Computed values

crystal	system	theory	remark	result
rock salt ZnO with Li on 25% of the cation sites and Al on 25% of the cation sites	stress-free, one quasi-random Zn24Li12Al12O48 cell	r2SCAN	the same calculation in HSE06 missed its lab check	theoretical E_gap (counting any defect levels) 2.93 eV
Mg-substituted BeO in the zinc blende structure, with a Mg cation site fraction of 4.17%	stress-free, Be46Mg2O48 SQS supercell, one configuration	r²SCAN+rVV10	the same calculation in HSE06 missed its lab check	theoretical E_gap (counting any defect levels) 7.66 eV
cation-codoped polar orthorhombic Hf0.5Zr0.5O2 containing Al (6.25% of cation sites) and Ta (6.25% of cation sites)	+2% biaxial strain relative to the polar phase's (001) plane, lowest-energy orientation for this phase, one Hf14Zr14Al2Ta2O64 SQS cell	HSE06 on r²SCAN+rVV10 geometries	not checked against measurements	theoretical E_gap (counting any defect levels) 5.42 eV
GaN in the NaCl (B1) structure containing 8.33% lithium and 16.7% titanium on the metal sites	stress-free, Ga36Ti8Li4N48 SQS supercell, one configuration	HSE06 on r²SCAN+rVV10 geometries	this method missed its lab check	theoretical E_gap (counting any defect levels) 2.37 eV
wurtzite Zn0.67Mg0.33O with Sn on 4.17% of the cation sites and compensating vacancies on 4.17% of the cation sites	stress-free, one quasi-random Zn28Mg16Sn2O48 cell, lowest unconstrained path found for polarization reversal in 48 formula units	HSE06 on r²SCAN+rVV10 geometries	-	theoretical E_gap (at the transition state) 3.27 eV
CaTiO3–CaHfO3 perovskite superlattice with (111) orientation	1 + 1 cation planes per period, cell relaxed to zero stress, P21/c	HSE06 on r²SCAN+rVV10 geometries	not checked against measurements	theoretical E_gap 4.68 eV
Al0.75Sc0.25N in the NaCl (B1) structure containing 8.33% calcium and 8.33% titanium on the metal sites	stress-free, Al28Sc12Ti4Ca4N48 SQS supercell, one configuration	HSE06 on r²SCAN+rVV10 geometries	this method missed its lab check	theoretical E_gap (counting any defect levels) 1.24 eV
(Si, Ce)-codoped t-Hf0.5Zr0.5O2 (P42/nmc) with dopants on 3.12% and 3.12% of cation sites, respectively	stress-free, Hf15Zr15SiCeO64 SQS supercell, one configuration	HSE06 on r²SCAN+rVV10 geometries	not checked against measurements; the tetragonal cell is distorted, and is tetragonal only on average	theoretical E_gap (counting any defect levels) 4.00 eV
wurtzite AlN with 8.33% In and 8.33% Lu on the cation sublattice	stress-free, Al40In4Lu4N48 SQS supercell, one configuration	HSE06 on r²SCAN+rVV10 geometries	this method missed its lab check	theoretical E_gap (counting any defect levels) 4.50 eV
layered hexagonal AlN co-doped with 4.17 cat% Li and 8.33 cat% Hf, held flat	stress-free, Al42Hf4Li2N48 SQS supercell, one configuration	r2SCAN	the same calculation in HSE06 missed its lab check	theoretical E_gap (counting any defect levels) 2.76 eV
wurtzite Al0.75Sc0.25N with 4.17% Hf on the cation sublattice and 4.17% C on the anion sublattice	stress-free, one Al34Sc12Hf2C2N46 SQS, homogeneous ferroelectric reversal along the path through the layered-hexagonal nonpolar reference	HSE06 on r²SCAN+rVV10 geometries	-	theoretical E_gap (at the transition state) 2.61 eV
Al-doped m-ZrO2 (P21/c, 12.5% cation substitution, 3.12% of O sites vacant for charge compensation, dopants filling successive cation planes normal to the polar-phase c axis)	fully relaxed Zr28Al4O62 supercell	r²SCAN+rVV10	not checked against measurements; the monoclinic phase is strongly distorted	theoretical E_gap (counting any defect levels) 4.32 eV